formula  symmetry  system  functional  remark  formation energy [eV]
ordered Ga0.5Al0.5As  Pm, No. 6  neutral As vacancy (site 6 of 6), 48-atom supercell, referenced to the pure elements  PET-OMAD-S+D3(BJ) (machine-learned potential)  -  3.1
FePdNi6  P-6m2, No. 187  neutral Ni vacancy (site 1 of 2), 24-atom supercell, referenced to the pure elements  DFT (PBEsol)  -  1.5
SrCa8Pd6  R-3, No. 148  neutral Pd vacancy, 30-atom supercell, referenced to the pure elements  r2SCAN meta-GGA  -  1.6
Hg3S2Se  Cm, No. 8  neutral Hg vacancy (next to 3 S and 1 Se), 36-atom supercell, referenced to the pure elements  r²SCAN+SOC  doubtful: it includes the strain energy of another functional's geometry  2.4
Zr3CuAl3Ge2  P-62m  neutral Ge vacancy, 27-atom cell, from the pure elements  DFT (PBEsol)  -  3.0
Cd4ZnS3Se2  Cm  neutral Cd vacancy (site 2 of 4), 30-atom cell, from the pure elements  DFT-LDA  doubtful: it includes the strain energy of another functional's geometry  3.7
LiZrMn2Se6  P-3m1  neutral Li-on-Mn antisite, 30-atom cell, from the pure elements  r2SCAN meta-GGA  doubtful: it includes the strain energy of another functional's geometry  0.7
Sr2HfAlO6  Fm-3m, No. 225  neutral Al vacancy, 40-atom supercell, referenced to the pure elements  r2SCAN meta-GGA  -  14.7